Task: estimate the r²SCAN result for Ti5V in Amm2 (no spin).
Answer: ρ 4.85 g/cc, E_coh per atom 4.60 eV/atom and DOS at the Fermi level 1.152 per eV per atom

Task: estimate the HSEsol result for Ga8Zn12Cd3PbAg8S32 in P1, No. 1.
Answer: atomic volume 21.0 Å^3/atom

Task: estimate the r²SCAN result for SnIn2O5 in Pnnm, No. 58.
Answer: atomic volume 16.4 Å^3/atom

Q: What does r²SCAN give for Ba2LuAuO4 in P4/mmm?
A: The atomic volume is 19.4 Å^3/atom.

Q: What does r2SCANh give for InSbSe in Pbam?
A: The magnetization M is 0.00 μ_B/atom.

Task: estimate the r²SCAN result for Al8PdSi7O28 in P1, No. 1.
Answer: ρ 3.43 g/cc, energy relative to the most stable decomposition products 87 meV/atom and E_coh per atom 6.19 eV/atom

Q: What does r²SCAN give for Mn4As3 in C2/m, No. 12?
A: The ρ is 6.16 g/cc, the energy relative to the most stable decomposition products is 23 meV/atom, the E_coh per atom is 3.49 eV/atom and the DOS at the Fermi level is 0.28 per eV per atom.

Q: What does PBEsol give for Sr2PbAs2O8 in R-3m, No. 166?
A: The modulus of rigidity (G) is 40 GPa and the Young's modulus is 104 GPa.

Task: estimate the HSE06 result for Sn2TiO6 in P42/mnm, No. 136.
Answer: minimum vertical separation between the two lowest conduction bands near the CBM (HSE06, up to 5 eV) 0.96 eV

Q: What does r2SCAN+rVV10 give for Fe7Ge3 in C2/m, No. 12?
A: The ρ is 8.16 g/cc, the energy relative to the most stable decomposition products is 58 meV/atom, the E_coh per atom is 4.69 eV/atom and the DOS at the Fermi level is 0.52 per eV per atom.

Task: estimate the r²SCAN result for the (110) surface of Nb48Si15P in P1.
Answer: surface energy γ 2.19 J/m^2

Q: What does r2SCAN+rVV10 give for CsKS in P4/nmm?
A: The ρ is 3.23 g/cc, the energy relative to the most stable decomposition products is 21 meV/atom and the E_coh per atom is 2.88 eV/atom.

Task: estimate the r2SCAN+rVV10 result for BC18O2F15 in P-1, No. 2.
Answer: magnetization M 0.00 μ_B/atom

Q: What does r²SCAN give for Ti7Rh in Immm?
A: The atomic volume is 16.5 Å^3/atom.

Q: What does r2SCAN+rVV10 give for Li2CN2 in I4/mmm, No. 139?
A: The ρ is 1.56 g/cc and the E_coh per atom is 4.89 eV/atom.
In the lab, Li2CN2 (I4/mmm) shows a density of 1.51 g/cm³ (tetragonal).

Task: estimate the DD-r2SCANH with spin-orbit coupling result for AlCdSbTe in Pmn21, No. 31.
Answer: lowest direct band-to-band transition energy minus band gap in DD-r2SCANH 0.00 eV